Relaxed structures from a DFT study of Cd on Ga's site next to a vacancy of P in GaP (F-43m)

They can include metastable forms, forms that only their symmetry keeps from distorting, and reference structures, such as a clean host or a free molecule. Many lattices were held, and may come from another functional. Learned potentials proposed many of the starting structures, and made any amorphous part.

A supercell with the defect (1 Cd, 107 Ga and 107 P atoms, charge +1, net moment 1 μB), relaxed in HSE06:
215
Lattice="0 0 16.3558 0 16.3559 0 -16.3559 0 0" pbc="T T T"
Ga -10.875 0.005 0.001
Ga -5.447 -0.001 -0.001
Cd -16.31 0.055 0.045
Ga 0.001 5.481 0
Ga -8.179 8.178 -0.001
Ga -2.728 8.186 0
Ga -5.452 10.905 0.004
Ga -8.171 13.63 0
Ga -2.712 13.644 0.027
P -1.384 4.101 1.329
P -12.253 14.97 1.328
P -9.523 1.361 1.361
P -4.09 1.366 1.365
P -12.271 4.086 1.379
P -6.815 4.093 1.364
P -14.995 6.831 1.361
P -9.544 6.812 1.366
P -4.094 6.821 1.359
P -12.263 9.541 1.364
P -6.817 9.538 1.364
P -1.365 9.546 1.363
P -14.991 12.264 1.365
P -9.534 12.262 1.359
P -4.091 12.265 1.367
P -6.81 14.992 1.364
P -1.394 14.963 1.466
Ga -10.879 2.718 2.714
Ga -5.455 2.724 2.723
Ga -13.639 5.476 2.716
Ga -8.178 5.45 2.726
Ga -2.741 5.469 2.736
Ga -10.905 8.177 2.726
Ga -5.456 8.179 2.731
Ga -0.005 8.191 2.729
Ga -13.632 10.9 2.724
Ga -8.176 10.899 2.731
Ga -2.733 10.902 2.73
Ga -10.885 13.611 2.738
Ga -5.454 13.623 2.73
Ga -0.031 13.581 2.739
Ga -2.773 16.326 2.742
Ga -8.164 16.35 2.73
Ga -0.155 2.856 2.85
Ga -13.47 16.171 2.886
P -1.38 1.331 4.096
P -12.264 1.382 4.092
P -6.814 1.365 4.092
P -14.976 4.086 4.085
P -9.546 4.088 4.087
P -4.092 4.089 4.088
P -12.269 6.811 4.087
P -6.819 6.813 4.089
P -1.364 6.819 4.088
P -14.992 9.541 4.092
P -9.543 9.537 4.089
P -4.093 9.538 4.092
P -1.369 12.238 4.119
P -12.267 12.263 4.089
P -6.817 12.263 4.092
P -15.028 14.971 4.102
P -9.535 14.991 4.09
P -4.119 14.986 4.119
Ga -8.178 2.726 5.45
Ga -5.468 -0.001 5.469
Ga 0.001 0.005 5.481
Ga -13.642 2.718 5.477
Ga -2.739 2.737 5.466
Ga -10.905 5.451 5.45
Ga -5.456 5.455 5.454
Ga -0.014 5.462 5.461
Ga -13.63 8.177 5.45
Ga -8.178 8.177 5.454
Ga -2.732 8.181 5.458
Ga -10.9 10.899 5.455
Ga -5.452 10.903 5.457
Ga -0.002 10.887 5.468
Ga -13.618 13.611 5.471
Ga -8.173 13.624 5.459
Ga -2.732 13.624 5.458
Ga -10.889 16.34 5.467
P -14.995 1.361 6.833
P -9.541 1.367 6.815
P -4.092 1.36 6.82
P -12.268 4.088 6.81
P -6.819 4.089 6.812
P -1.364 4.089 6.819
P -14.99 6.812 6.812
P -9.544 6.812 6.812
P -4.093 6.816 6.815
P -12.267 9.537 6.813
P -6.816 9.54 6.816
P -1.367 9.536 6.825
P -14.997 12.262 6.822
P -9.54 12.263 6.816
P -4.091 12.265 6.822
P -12.266 14.992 6.821
P -6.82 14.989 6.825
P -1.366 14.99 6.819
Ga -2.727 0 8.185
Ga -10.906 2.726 8.178
Ga -5.456 2.731 8.179
Ga -0.006 2.731 8.191
Ga -13.63 5.45 8.177
Ga -8.179 5.454 8.177
Ga -2.732 5.459 8.181
Ga -10.902 8.177 8.178
Ga -5.453 8.181 8.181
Ga -0.001 8.178 8.177
Ga -13.625 10.899 8.18
Ga -8.174 10.903 8.181
Ga -2.726 10.907 8.186
Ga -10.896 13.623 8.182
Ga -5.449 13.63 8.187
Ga 0 13.63 8.185
Ga -13.626 16.35 8.192
Ga -8.177 16.354 8.179
P -12.263 1.365 9.541
P -6.817 1.364 9.539
P -1.365 1.364 9.546
P -14.992 4.093 9.541
P -9.543 4.089 9.537
P -4.093 4.093 9.538
P -12.267 6.813 9.537
P -6.816 6.816 9.539
P -1.367 6.826 9.535
P -14.992 9.538 9.538
P -9.54 9.54 9.54
P -4.09 9.544 9.543
P -12.263 12.262 9.539
P -6.812 12.266 9.544
P -1.362 12.271 9.548
P -14.992 14.992 9.546
P -9.53 14.989 9.536
P -4.085 14.994 9.548
Ga -10.887 -0.001 10.888
Ga -5.452 0.004 10.904
Ga -0.001 -0.001 10.909
Ga -13.633 2.724 10.902
Ga -8.177 2.731 10.9
Ga -2.733 2.731 10.901
Ga -10.902 5.455 10.9
Ga -5.453 5.457 10.903
Ga -0.002 5.47 10.886
Ga -13.625 8.179 10.9
Ga -8.175 8.181 10.903
Ga -2.727 8.187 10.906
Ga -16.352 10.904 10.904
Ga -10.899 10.903 10.903
Ga -5.447 10.909 10.909
Ga -13.626 13.623 10.901
Ga -8.169 13.629 10.907
Ga -2.716 13.64 10.919
P -1.371 4.121 12.236
P -12.236 14.986 12.237
P -14.991 1.366 12.266
P -9.536 1.36 12.264
P -4.092 1.367 12.264
P -12.268 4.089 12.264
P -6.818 4.093 12.262
P -14.997 6.821 12.262
P -9.541 6.816 12.263
P -4.092 6.824 12.264
P -12.264 9.538 12.263
P -6.812 9.544 12.266
P -1.363 9.549 12.27
P -14.989 12.265 12.265
P -9.533 12.265 12.265
P -4.084 12.273 12.272
P -6.808 14.994 12.271
P -1.353 15.003 12.286
Ga -8.171 0 13.629
Ga -2.714 0.028 13.642
Ga -10.89 2.737 13.617
Ga -5.455 2.731 13.623
Ga -0.031 2.744 13.581
Ga -13.62 5.468 13.615
Ga -8.175 5.459 13.624
Ga -2.733 5.459 13.623
Ga -10.898 8.181 13.624
Ga -5.449 8.187 13.63
Ga -0.001 8.186 13.628
Ga -13.626 10.901 13.623
Ga -8.17 10.907 13.63
Ga -2.717 10.92 13.639
Ga -16.328 13.644 13.643
Ga -10.898 13.624 13.623
Ga -5.436 13.64 13.639
Ga -13.613 16.326 13.582
P -12.259 1.331 14.976
P -6.81 1.364 14.991
P -1.399 1.471 14.957
P -15.027 4.101 14.973
P -9.537 4.089 14.992
P -4.12 4.121 14.985
P -12.267 6.819 14.992
P -6.821 6.826 14.989
P -1.368 6.821 14.988
P -14.993 9.546 14.991
P -9.531 9.536 14.989
P -4.086 9.549 14.993
P -12.237 12.238 14.986
P -6.808 12.271 14.994
P -1.353 12.287 15.002
P -14.889 14.962 14.961
P -9.537 14.99 14.989
P -4.07 15.003 15.003
Ga -13.509 2.852 16.204
Ga -8.165 2.73 16.35
Ga -2.775 2.744 16.325
Ga -10.895 5.462 16.342
Ga -13.617 13.581 16.325
Ga -5.469 5.47 16.354
Ga -13.627 8.191 16.35
Ga -10.887 10.887 16.354
Ga -0.002 10.908 16.354
